DFT results

* TiN(111), with a full layer of NH in the places of the next N, reaction N-H* + Hf(NMe2)4 → N-Hf(NMe2)3* + HNMe2 (first ligand exchange), cell cross-section 0.93 nm² parallel to the surface: transition-state theory on rev-vdW-DF2//r²SCAN+rVV10 (remark: r2SCAN+rVV10 missed its lab check on barriers; crowded by its periodic images) common logarithm of the rate constant in s⁻¹ for the adsorbed reactant to cross the barrier at 100 °C 3.6, common logarithm of the rate constant in s⁻¹ for the adsorbed reactant to cross the barrier at 200 °C 5.6, common logarithm of the rate constant in s⁻¹ for the adsorbed reactant to cross the barrier at 300 °C 6.8, common logarithm of the rate constant in s⁻¹ for the adsorbed reactant to cross the barrier at 400 °C 7.7
* an N vacancy near the interface of Si3N4 on Si(111), 3.6 Å into the amorphous Si3N4 from interface 2, at a site bonded to 3 Si: TASK (remark: one site in one model; a metastable level in HSE06; the glass itself may hold the carrier; the carrier is trapped on other atoms nearby; not converged with the cell's size; the same calculation in HSE06 missed its lab check) defect level (0/-1) above E_V of silicon 0.79 eV
* O dangling bond (backed by one Si) near the interface of SiO2 on Si(110), 5.8 Å into the amorphous SiO₂ from interface 1, E_F at the VBM of Si, vs. H₂ molecules: HISS (remark: one site in one model; not checked against measurements) E^f (q = 0), H-passivated site as reference 3.24 eV, E^f (q = -1), H-passivated site as reference 3.10 eV
* surface decomposition of AlF₂* to AlF* + F* on the Al termination of Al₃Ta(110): r²SCAN+rVV10//rev-vdW-DF2 (remark: this method puts whole depositions too far uphill) Δ_rE for separately adsorbed species 0.87 eV